DFT results

Calculations on the recoil ejection of TiH from the surface of (100) surface of TiN, initially bare, with 2.8 hydrogen atoms added per square nanometer (8.873 eV center-of-mass recoil of TiH along the outward normal, with its Ti atom 1.74 Å below the highest atom and 5 Ti-N bonds to the substrate, cell area 0.71 nm², T = 0 K, one trajectory) with r2SCAN molecular dynamics yield a maximum restoring force on TiH of 4.71 eV/Å, an outward normal displacement Δz of TiH at the force maximum of 1.27 angstrom, an angle between the TiH velocity and the surface normal at the moment of escape of 9 degrees, an in-plane centre-of-mass kinetic energy of the TiH group as it comes free of 0.01 eV, an E_kin (rot. + vib.) of the outgoing TiH as it escapes the surface of 0.01 eV and an E_kin of the slab at the instant the ejected TiH clears the surface of 0.70 eV.